{"compound": "bond-breaking step Si₂H₆* → SiH₃SiH₂* + H* on fluorine-precovered molybdenum (110), 7.1 F nm⁻²", "system": "1.12 nm² cell", "method": "r²SCAN+rVV10//rev-vdW-DF2", "remark": "the same calculation in rev-vdW-DF2 missed its lab check on clean surfaces' barriers; the barrier may be far too high, as the path may not begin at the reactant's lowest pose; the layer rearranges into a higher form than its reference, and a lower one may exist", "transition-state energy referenced to the vapor-phase reactant [eV]": -2.79}
{"compound": "the reaction CH3CH(CH3)OH* → CH3CH(CH2)OH* + H* on Ru(0001) precovered with 1.9 (EtCp) per nm²", "system": "1.59 nm² cell", "method": "r²SCAN+rVV10//rev-vdW-DF2", "remark": "the same calculation in rev-vdW-DF2 missed its lab check on clean surfaces' barriers; any barrier to entering the layer is left out", "transition-state energy referenced to the vapor-phase reactant [eV]": -0.11}